Calculated properties

polar orthorhombic (Pca21) HfO2 with La on 12.5% of the cation sites, Si on 6.25% of the cation sites and compensating vacancies on 3.12% of the O sites, stress-free, one quasi-random Hf26La4Si2O62 cell, uniform polarization reversal with the polar and spacer layers swapping roles; HSE06 on r²SCAN+rVV10 geometries; theoretical band-gap energy (at the transition state) 5.66 eV
amorphous In-Ga-O with In:Ga = 1:1, O atom (bonded to 2 In and 1 Ga at 1.81 to 2.17 Å), defect-free, melt-quenched sample 5; r²SCAN with semicore states (remark: such values missed their lab check; a learned potential made the glass); nuclear quadrupole coupling constant C_Q of ¹⁷O 5.04 MHz
gas-phase ion-pair formation e⁻ + WCp(CO) → WCp⁻ + CO⁺ + e⁻; CCSD(T)//ωB97X-D3(BJ) (remark: not checked against measurements; a ground state's spin is unsure); thermochemical reaction threshold ΔE(0 K) 15.17 eV
CH3C(C)NCCHN* → CH3C(C)NC* + HCN* on the Al/Co-terminated CoAl(110) surface with 14.3 preadsorbed Al atoms/nm², surface cell area 0.91 nm²; rev-vdW-DF2 (remark: this method missed its lab check on clean surfaces' barriers; the barrier may be too high, as the path starts above the reactants' lowest state; the surface itself rearranges; the barrier may be too low, as DFT didn't follow the whole path); transition-state energy relative to the separately adsorbed products 1.13 eV; transition-state energy relative to that on the clean surface, both referenced to the gas phase 0.72 eV
bare a-HfO2 modified by 2:1 Cl-for-O replacement (0.8/nm²), recoil ejection of Cl from the surface, Cl sitting 0.44 Å below the top atom, 2-fold coordinated to substrate Hf, one run after a 7.342 eV kick straight out along the normal, lateral cell area 1.19 nm², 0 K; r²SCAN molecular dynamics (remark: the fragment may still share charge with the slab where its flight was stopped; a learned potential made the glass); net upward shift of the chlorine atom 74.79 fs into the trajectory 3.51 angstrom; net upward shift of the chlorine atom 89.89 fs into the trajectory 4.02 angstrom
Mo3Si in Pm-3n, Cr3Si-type crystal, [111] tensile test, cell otherwise free to relax; r²SCAN; true stress at 15% tensile strain 30.6 GPa; true stress at 17.5% tensile strain 32.3 GPa; true stress at 20% tensile strain 32.8 GPa; true stress at 22.5% tensile strain 32.2 GPa; true stress at 25% tensile strain 30.6 GPa
(10-10)-oriented beta-Si3N4 with surface concentrations of 4.5 NH2/nm2 and 4.5 NH/nm2, reaction N-H* + WF6 → N-WF5* + HF (first ligand exchange), 1.32 nm² supercell; r²SCAN+rVV10 (remark: this method missed its lab check on barriers; other bonds change too); forward barrier from the adsorbed state 0.97 eV; transition-state energy relative to the separated reactants -0.32 eV; reverse barrier from the adsorbed products 1.06 eV; overall barrier Eb (biggest climb from any state to a downstream state, up to and including desorption) 0.97 eV
H2 on the hydroxylated (111) surface of cubic bixbyite Y2O3, 3.1 bridging OH nm⁻², molecularly adsorbed at 0.52 per nm²; r²SCAN+rVV10; shortest interfacial H-Y bond, adsorbate H to substrate Y 2.66 angstrom; maximum change in H–H bond length upon adsorption 0.009 angstrom
vapor-phase conversion of MoBr4 and SiCl4 into MoBr3Cl and SiBrCl3 by exchange of ligands; r²SCAN-D4//ωB97X-D3(BJ) (remark: not checked against measurements); ΔH_rxn at 298 K 14.1 kJ/mol
N-decorated O vacancy near the interface of amorphous Al2O3 on amorphous InGaZnO4, within non-crystalline Al2O3, 2.0 Å from interface no. 1; HSE (remark: one site in one model; the defect moves or rebonds away from this site); spin-only total magnetic moment of the supercell, charge state +4 1 μB; shortest bond distance from the N atom, to a neighbouring O, charge state +4 1.306 angstrom; net atomic charge on the N atom from IAO population analysis, charge state +4 0.13 e; maximum on-site spin moment from Hirshfeld partitioning, on N, charge state +4 0.50 μB
zinc-blende GaAs, Te-vacancy pair (Te_{As}–Vac_{Ga}), μ_tot(q = -1) = 1 μB, μ_tot(q = -2) = 0 μB; DD-r²SCAN; charge-state transition level (−1/−2) referenced to the VBM 0.53 eV; charge-state transition level (−1/−2) under the CBM 0.82 eV
gaseous Ge2H4, name: digermene; binary-encounter-Bethe (BEB) theory on G0W0 levels//ωB97X-D3(BJ) (remark: not checked against measurements); total electron-impact ionization cross section at 10 eV 0.793 Å²; total electron-impact ionization cross section at 12 eV 1.61 Å²; total electron-impact ionization cross section at 15 eV 3.42 Å²; total electron-impact ionization cross section at 20 eV 5.93 Å²; total electron-impact ionization cross section at 30 eV 8.80 Å²; total electron-impact ionization cross section at 50 eV 10.0 Å²
C in Fd-3m, Mg-S pair (Mg_{C}–S_{C}), charge -1, spin 1/2, about Cs symmetry, nucleus: C with 4 C at 1.54 to 1.55 Å, 3.07 Å from the atom with the most spin; DD-PBE0 on HSE06 geometries (remark: this charge is never the stable one; probably depends on the cell's size); ¹³C isotropic hyperfine parameter a_iso 35.4 MHz; axial component b of the carbon-13 hyperfine tensor (A∥ = a + 2b) 0.86 MHz; integrated spin magnetization in the atom's Voronoi volume 0.010 electrons
fluorinated anatase TiO2(101), with 5.2 terminal F and 5.2 bridging F per nm², C atom (bonded to O and 2 C; one of 2 alike) of intact adsorbed acetylacetone (enol), coverage 0.86 per nm²; HSE06 ΔSCF on r²SCAN+rVV10 geometries (remark: its lab check passed, but had no case like this; a bond of the surface opens); C 1s BE (vs. E_vac of the adsorbate-free surface, one-point calibration to experiment) 294.45 eV
Si-I, Al-Cr pair (Al_{Si}–Cr_{i}), most stable geometry for each charge state; HSE; defect level E(+1/0) − Ev, hydrostatic strain with ΔV/V₀ = -1.5% 0.290 eV; defect level E(+1/0) − Ev, hydrostatic strain with ΔV/V₀ = +1.5% 0.284 eV; charge transition level ε(+1/0) relative to the VBM at -2% biaxial strain in the (001) plane, most favorable defect orientation 0.280 eV; charge transition level ε(+1/0) relative to the VBM at +2% biaxial strain in the (001) plane, most favorable defect orientation 0.179 eV; ε(+1/0) − E_VBM for the lowest-energy orientation under [110] uniaxial stress at -1% strain 0.247 eV; ε(+1/0) − E_VBM for the lowest-energy orientation under [110] uniaxial stress at +1% strain 0.263 eV
HfSi2 in Cmcm, cleavage fracture on (100) planes, C49, c < a < b, split within one atomic plane, 1 Hf plus 1 Si per cell outermost on one side and 1 Hf plus 3 Si on the other; r²SCAN (remark: this cut was chosen for its relaxed work, and a flat one may break fewer bonds); areal density of broken bonds 37.6 per nm²